Simulation summary

| formula | case | theory | remark | E_ads − E_ads(clean surface), positive if weaker [eV] |
|---|---|---|---|---|
| Al/Ni-terminated NiAl(110) precovered with 3.0 (EtCp) per nm², with AlH(CH3)2 adsorbed | 1.64 nm² surface supercell | RPBE//rev-vdW-DF2 | the same calculation in rev-vdW-DF2 missed its lab check on clean surfaces; the clean surface's cell may differ in width | 0.63 |
| SiH3SiH2SiH2 adsorbed on Si-terminated Mo3Si(110) precovered with 7.4 Br per nm² | 1.35 nm² cell | r²SCAN+rVV10//rev-vdW-DF2 | the same calculation in rev-vdW-DF2 missed its lab check on clean surfaces; an adsorbate has partly split | 2.29 |